{"compound": "amorphous WO3 with 4.1 OH per nm² (a model of tungsten's native oxide) versus amorphous SiO2 with 4.1 OH per nm²", "system": "initial uptake of dichlorobis(cyclopentadienyl)hafnium with no inhibitor, precursor at 10 Pa", "method": "transition-state theory on optB88-vdW//r2SCAN+rVV10 (no better than guessing on published processes)", "remark": "r2SCAN+rVV10 missed its lab check on sticking probabilities; first steps on ideal surfaces, not a film's selectivity; one patch of a glass that a learned potential made; the limits are for a further step that takes 1 s or no time; the reference surface relaxed to a lower form; the slab has a lower form; this approach missed its lab check on selectivity; uptake on SiO2 may be too low; uptake on oxidised W may be too low", "lower end of the estimated range of log10 of the oxidised W versus SiO₂ uptake-rate ratio at 150 °C": -0.1, "lower end of the estimated range of log10 of the oxidised W versus SiO₂ uptake-rate ratio at 350 °C": 1.3, "upper limit of the base-10 logarithm of the uptake rate on oxidised tungsten relative to SiO₂ at 150 °C": 0.9, "upper limit of the base-10 logarithm of the uptake rate on oxidised tungsten relative to SiO₂ at 350 °C": 2.8}